Simulation summary

## cubic OsAl (space group Pm3̄m), vacancy-mediated Y diffusion, substituting for Al, as a complex with a vacant Al site
PBEsol on r²SCAN geometries results
remark: not checked against measurements; in the lowest pair an atom of Os has filled the Al vacancy and left its own site empty
solute–vacancy binding energy (positive = attractive): 0.68 eV